- MgYCu2 (space group P4/mmm, no. 123): PBEsol Debye temperature from elastic wave velocities 302.3 K
- PdAgN2 (space group R-3m): PBEsol Debye temperature from elastic wave velocities 316.1 K
- Ti2GaN (space group R-3m, no. 166): PBEsol Debye temperature from elastic wave velocities 592.9 K
- IrRu3 (space group P6_3/mmc, no. 194): PET-OMAD-S (machine-learned potential) Debye temperature from elastic wave velocities 498.4 K
- CsRbLi2Te2 (space group P4mm): PBEsol Debye temperature from elastic wave velocities 162.0 K
- In5As2Sb3 (space group R3m, no. 160): PBEsol Debye temperature from elastic wave velocities 205.7 K
- Zn3SnS2Se2 (space group Cmmm, no. 65): PBEsol Debye temperature from elastic wave velocities 308.4 K
- VAgZn2 (space group P4/mmm, no. 123): PBEsol Debye temperature from elastic wave velocities 334.9 K
- HgCd2S2Se (space group I-4m2, no. 119): r2SCAN Debye temperature from elastic wave velocities 182.9 K
- Cs3ReO4 (space group I-42m, no. 121): LDA Debye temperature from elastic wave velocities 172.6 K
- Ge3TiO8 (space group P2/m): PBEsol Debye temperature from elastic wave velocities 737.9 K
- CsKAg2Te2 (space group P-3m1, no. 164): PBEsol Debye temperature from elastic wave velocities 175.6 K
- WAlN2 (space group P3m1, no. 156): HSE06 Debye temperature from elastic wave velocities 529.7 K
- FrPdH (space group Cmcm, no. 63): BEEF-vdW Debye temperature from elastic wave velocities 99.03 K
- PtZn3 (space group P-6m2, no. 187): optB88-vdW Debye temperature from elastic wave velocities 223.5 K
- Ge5Si3C2 (space group R3m, no. 160): r2SCAN Debye temperature from elastic wave velocities 487.1 K
- BeOsGe (space group I4mm): N12 Debye temperature from elastic wave velocities 533.6 K
- NaLi2BiBr6 (space group R3, no. 146): PBEsol Debye temperature from elastic wave velocities 156.2 K
- TaTiWSi6 (space group Fmm2, no. 42): PBEsol Debye temperature from elastic wave velocities 602.0 K
- Ag3PtCu2Al2 (space group Fmmm, no. 69): PET-MAD-S 1.6 (machine-learned potential) Debye temperature from elastic wave velocities 274.6 K
- BaMg2SbBi (space group P3m1): PBEsol Debye temperature from elastic wave velocities 221.3 K
- PtNiGeSi (space group Pmc21): PBEsol Debye temperature from elastic wave velocities 379.7 K
- Pt4Al3Sn5 (space group P-43m, no. 215): PBEsol Debye temperature from elastic wave velocities 239.9 K
- Sr3CaN2F2 (space group R-3m, no. 166): PBEsol Debye temperature from elastic wave velocities 388.4 K
- Mg2La3ScZr2O2 (space group Fmmm, no. 69): MACE-MPA-0 (machine-learned potential) Debye temperature from elastic wave velocities 307.9 K
- HfGe2Si3N8 (space group R-3m): PBEsol Debye temperature from elastic wave velocities 790.0 K
- Na2YScSe4 (space group P2/m): HSE06 Debye temperature from elastic wave velocities 293.6 K
- Mn4Fe2AlPb (space group I4/mmm, no. 139): HSE06 (remark: doubtful) Debye temperature from elastic wave velocities 340.1 K
- In3PSb2 (space group Imm2, no. 44): PBEsol Debye temperature from elastic wave velocities 217.9 K
- Rb2AuBi (space group Cmcm): PBEsol Debye temperature from elastic wave velocities 95.41 K
- Ba2CuO3 (space group Immm, no. 71): PBEsol Debye temperature from elastic wave velocities 330.5 K
- VGeP (space group I4mm): PBEsol Debye temperature from elastic wave velocities 598.5 K